Calculations on In2PAs (R3m, rhombohedral) with DFT-PBEsol yield a lowest optical phonon frequency at Γ (imaginary shown as negative) of 36.28 1/cm. With r²SCAN+D3(BJ), we obtain for 2H-WS2 (P63/mmc, hexagonal) a lowest optical phonon frequency at Γ (imaginary shown as negative) of 25.79 1/cm. Calculations on Ti2N2O (Cmc21, orthorhombic) with MACE-MPA-0 (machine-learned potential) yield a lowest optical phonon frequency at Γ (imaginary shown as negative) of 80.16 1/cm. Calculations on Sr2CaMoO6 (Fm-3m) with SevenNet-0 (machine-learned potential) yield a lowest optical phonon frequency at Γ (imaginary shown as negative) of -172.2 1/cm.